Simulation summary

compound, system, functional, remark, "In 1s binding energy shift in the initial-state approximation, relative to the In mean in the pristine film [eV]", "In 1s BE shift (initial state only, same atom, defective minus pristine) [eV]"
amorphous InGaZnO4 quenched at 3 K/ps, "In atom (bonded to 5 O; 2.78 Å from the defect) at an O vacancy (charge +2; the missing O was bonded to 2 In, 1 Ga and 1 Zn; nearest metals Zn at 2.0 Å, In at 2.4 Å, Ga at 2.6 Å, In at 2.8 Å and Zn at 3.2 Å)", r²SCAN, "not checked against measurements; a learned potential made the glass; without the cell's charged background, about 0.2 eV higher per unit of positive charge; with the core hole its sign may differ", 0.47, 0.01